First-principles data

* hexagonal hafnium(III) nitride (P6<sub>3</sub>/mmc), (11-20) facet, film thickness 7.9 Å: CHGNet 0.3.0 (machine-learned potential) surface energy σ 1.11 J/m^2
* tetragonal ordered Mg<sub>0.8</sub>Zn<sub>0.2</sub>In (P4/mmm), (110) facet, film thickness 4.5 Å: HSE (remark: doubtful: it includes the strain energy of another functional's geometry) surface energy σ 0.63 J/m^2
* GdCd2 (P6/mmm), (11-20) surface, 4.9 Å film: r²SCAN surface energy σ 0.99 J/m^2
* tetragonal PtCuGa<sub>4</sub> (P4/mmm), (101) facet, film thickness 10.1 Å: SevenNet-l3i5 (machine-learned potential) surface energy σ 0.64 J/m^2